DFT results

DFT-r2SCAN run on Ge2Si7C in Imm2 finished: cell parameter a = 3.716 Å, lattice constant b = 3.754 Å, cell parameter along the c axis = 26.51 Å
DFT-HSE06 run on LuO2(010) surface in C2/m, #12, 5.3 Å film finished: electron affinity = 1.41 eV
DFT-HSE06 run on Ca3YIn12 in P4/mmm, #123, neutral vacant indium site (site 2 of 5), 32-atom cell, from the pure elements (remark: doubtful: it includes the strain energy of another functional's geometry) finished: formation energy = 0.98 eV
DFT-PBEsol run on RuCuAl in F-43m, #216, rhodium-for-ruthenium substitution, 1 in 8 (remark: doubtful: the moment doesn't fit the electron count, so bands are partly filled on this k-mesh) finished: total spin moment ms of the cell = 0.777 μ_B, largest local spin magnetic moment μ_spin = 0.087 μ_B